At the r2SCAN level, a Ga atom (bonded to 5 O; to 4 O without the defect; 3.34 Å from the defect) at an O vacancy holding two H (charge 0; as two H on metals; the missing O was bonded to 1 Ga and 2 Zn; nearest metals Zn at 1.5 Å, Zn at 2.7 Å, Zn at 2.8 Å, Zn at 3.5 Å and Ga at 3.5 Å) in InGaZnO4 (amorphous) (remark: such values missed their lab check; a learned potential made the glass; the structure isn't a minimum in HSE06; includes a lasting rearrangement of the glass) shows a quadrupole coupling C_Q of ⁷¹Ga of -7.8 MHz and a field-gradient asymmetry η of 0.59.